Simulation summary

With r²SCAN, we obtain for a neutral Te vacancy in Pb3SnSe3Te [Amm2] (32-atom cell) a mean radial displacement of the defect's first coordination shell (positive outward) of -0.142 Å and a maximum atomic displacement in the host lattice of 0.308 Å.
With GGA-PBEsol, we obtain for neutral Ti_Ta (site 3 of 3) in monoclinic Ta3TiC3Si [Cm, monoclinic] (calculated in a cell of 24 atoms) a mean radial displacement of the defect's first coordination shell (positive outward) of -0.008 Å and a maximum atomic displacement in the host lattice of 0.024 Å.
Calculations on neutral Sn_S in monoclinic SnGeSSe3 [C2/m, monoclinic] (calculated in a cell of 24 atoms) with r2SCAN+D3(BJ) yield a mean radial displacement of the defect's first coordination shell (positive outward) of 0.080 Å and a maximum atomic displacement in the host lattice of 0.430 Å.
With r²SCAN, we obtain for a neutral Cu-on-Pt antisite in Rh2PtCuAl8 [C222] (48-atom cell) a mean radial displacement of the defect's first coordination shell (positive outward) of -0.033 Å and a maximum atomic displacement in the host lattice of 0.097 Å.
With r²SCAN, we obtain for a neutral N vacancy (site 3 of 6) in YSc4InN6 [P3m1] (36-atom cell) a mean radial displacement of the defect's first coordination shell (positive outward) of 0.107 Å and a maximum atomic displacement in the host lattice of 0.110 Å.
With GGA-PBEsol, we obtain for neutral V_As in cubic praseodymium iron arsenide PrFe4As12 [Im-3, cubic] (calculated in a cell of 34 atoms) a mean radial displacement of the defect's first coordination shell (positive outward) of 0.092 Å and a maximum atomic displacement in the host lattice of 0.155 Å.
With r²SCAN, we obtain for neutral V_In (12-fold site) in tetragonal Ca-Mn-In compound CaMnIn5 [P4/mmm, tetragonal] (calculated in a cell of 28 atoms) a mean radial displacement of the defect's first coordination shell (positive outward) of -0.014 Å and a maximum atomic displacement in the host lattice of 0.044 Å.
Calculations on neutral V_Pd (7-fold site) in hexagonal calcium palladium germanide CaPd3Ge2 [P63/mmc, hexagonal] (calculated in a cell of 36 atoms) with r²SCAN yield a mean radial displacement of the defect's first coordination shell (positive outward) of -0.174 Å and a maximum atomic displacement in the host lattice of 0.288 Å.
Calculations on neutral V_Ag (next to 2 Ag and 10 Pt) in orthorhombic Pt-Ag compound Pt13Ag3 [Amm2, orthorhombic] (calculated in a cell of 32 atoms) with r²SCAN yield a mean radial displacement of the defect's first coordination shell (positive outward) of -0.065 Å and a maximum atomic displacement in the host lattice of 0.147 Å.
With r²SCAN, we obtain for neutral V_Sc in tetragonal scandium titanium arsenide Sc4TiAs5 [I4/m, tetragonal] (calculated in a cell of 40 atoms) a mean radial displacement of the defect's first coordination shell (positive outward) of -0.018 Å and a maximum atomic displacement in the host lattice of 0.076 Å.
With r²SCAN, we obtain for neutral v_Fe in cubic Ti-V-Fe-Co compound TiVFeCo [F-43m, cubic] (calculated in a cell of 32 atoms) (remark: doubtful) a mean radial displacement of the defect's first coordination shell (positive outward) of -0.117 Å and a maximum atomic displacement in the host lattice of 0.175 Å.
Calculations on neutral V_Ni in trigonal calcium nickel zinc antimonide Ca3Ni2Zn2Sb4 [P-3m1, trigonal] (calculated in a cell of 33 atoms) with r²SCAN yield a mean radial displacement of the defect's first coordination shell (positive outward) of 0.013 Å and a maximum atomic displacement in the host lattice of 0.041 Å.
Calculations on a neutral S vacancy (site 3 of 4) in PbSnS2 [C2/m] (48-atom cell) with r²SCAN yield a mean radial displacement of the defect's first coordination shell (positive outward) of -0.173 Å and a maximum atomic displacement in the host lattice of 0.515 Å.
Calculations on neutral Ga_Ag in hexagonal Ag-Ga-Al compound AgGa3Al [P63mc, hexagonal] (calculated in a cell of 40 atoms) with r²SCAN yield a mean radial displacement of the defect's first coordination shell (positive outward) of 0.011 Å and a maximum atomic displacement in the host lattice of 0.037 Å.
With r²SCAN, we obtain for a neutral Te vacancy (next to 6 Ca) in BaCa4Te5 [C2/m] (30-atom cell) (remark: doubtful: the run may have ended in a false, metastable or unconverged electronic or spin state) a mean radial displacement of the defect's first coordination shell (positive outward) of 0.127 Å and a maximum atomic displacement in the host lattice of 0.141 Å.
With r²SCAN, we obtain for a neutral Se vacancy (site 3 of 3) in La4CSe3 [P2/c] (32-atom cell) a mean radial displacement of the defect's first coordination shell (positive outward) of -0.011 Å and a maximum atomic displacement in the host lattice of 0.065 Å.
Calculations on neutral Pb_Te in rhombohedral Pb3CdSe3Te [R3m, rhombohedral] (calculated in a cell of 32 atoms) with r²SCAN yield a mean radial displacement of the defect's first coordination shell (positive outward) of 0.012 Å and a maximum atomic displacement in the host lattice of 0.070 Å.
With r²SCAN, we obtain for neutral V_P (next to 4 Co and 2 Ni) in monoclinic cobalt nickel phosphide Co3NiP4 [Pm, monoclinic] (calculated in a cell of 32 atoms) a mean radial displacement of the defect's first coordination shell (positive outward) of 0.107 Å and a maximum atomic displacement in the host lattice of 0.140 Å.
Calculations on a neutral Cl vacancy (site 4 of 6) in SbBrCl3 [P1] (30-atom cell) with r2SCAN+D3(BJ) yield a mean radial displacement of the defect's first coordination shell (positive outward) of 0.918 Å and a maximum atomic displacement in the host lattice of 0.980 Å.
With r²SCAN, we obtain for neutral V_Ge (site 4 of 7) in monoclinic Ge7SSe2Te4 [Cm, monoclinic] (calculated in a cell of 42 atoms) a mean radial displacement of the defect's first coordination shell (positive outward) of 0.062 Å and a maximum atomic displacement in the host lattice of 0.559 Å.
With r²SCAN, we obtain for a neutral Al vacancy in YMn2Al2C [P4/mmm] (24-atom cell) a mean radial displacement of the defect's first coordination shell (positive outward) of 0.005 Å and a maximum atomic displacement in the host lattice of 0.068 Å.
With r²SCAN, we obtain for neutral V_La in tetragonal magnesium lanthanum silicide MgLa2Si2 [P4/mbm, tetragonal] (calculated in a cell of 30 atoms) a mean radial displacement of the defect's first coordination shell (positive outward) of -0.018 Å and a maximum atomic displacement in the host lattice of 0.107 Å.
Calculations on a neutral N vacancy (site 6 of 8) in In4GaAl3N8 [Cm] (32-atom cell) with r²SCAN yield a mean radial displacement of the defect's first coordination shell (positive outward) of 0.075 Å and a maximum atomic displacement in the host lattice of 0.634 Å.
With r²SCAN, we obtain for neutral V_Hf in tetragonal Hf-Zr-Au-Ag compound HfZrAuAg [P4mm, tetragonal] (calculated in a cell of 32 atoms) a mean radial displacement of the defect's first coordination shell (positive outward) of -0.063 Å and a maximum atomic displacement in the host lattice of 0.195 Å.
Calculations on neutral Ge_Si (next to 1 Ge, 1 Mo, 4 Si and 4 W) in tetragonal WMo3Ge5Si3 [P4mm, tetragonal] (calculated in a cell of 48 atoms) with r²SCAN yield a mean radial displacement of the defect's first coordination shell (positive outward) of 0.026 Å and a maximum atomic displacement in the host lattice of 0.034 Å.
Calculations on neutral V_Sn (site 2 of 3) in orthorhombic Ni-In-Sn compound Ni2InSn [Pmm2, orthorhombic] (calculated in a cell of 24 atoms) with r²SCAN yield a mean radial displacement of the defect's first coordination shell (positive outward) of 0.044 Å and a maximum atomic displacement in the host lattice of 0.068 Å.
With r²SCAN, we obtain for a neutral Sc-on-Zn antisite (6-fold site) in Sc2Au2Zn3 [C2/m] (28-atom cell) a mean radial displacement of the defect's first coordination shell (positive outward) of 0.059 Å and a maximum atomic displacement in the host lattice of 0.135 Å.
With r²SCAN, we obtain for a neutral Al vacancy (8-fold site) in Ca2ScPt4Al3 [P-4m2] (30-atom cell) a mean radial displacement of the defect's first coordination shell (positive outward) of 0.070 Å and a maximum atomic displacement in the host lattice of 0.243 Å.
Calculations on a neutral Ga-on-Ge antisite in GaGe2Sb [I-42d] (32-atom cell) with r²SCAN yield a mean radial displacement of the defect's first coordination shell (positive outward) of -0.017 Å and a maximum atomic displacement in the host lattice of 0.033 Å.
Calculations on a neutral Ca-on-Au antisite in CaAuF4 [I4/mcm] (24-atom cell) with r²SCAN yield a mean radial displacement of the defect's first coordination shell (positive outward) of 0.076 Å and a maximum atomic displacement in the host lattice of 0.276 Å.
With r²SCAN, we obtain for neutral Pt_Y in tetragonal Ca-Y-Pt compound CaYPt2 [P4/mmm, tetragonal] (calculated in a cell of 32 atoms) a mean radial displacement of the defect's first coordination shell (positive outward) of -0.010 Å and a maximum atomic displacement in the host lattice of 0.160 Å.
With r²SCAN, we obtain for neutral V_Y (site 1 of 2) in tetragonal Y-Pd-In compound Y3Pd12In [P4/mmm, tetragonal] (calculated in a cell of 32 atoms) a mean radial displacement of the defect's first coordination shell (positive outward) of -0.085 Å and a maximum atomic displacement in the host lattice of 0.155 Å.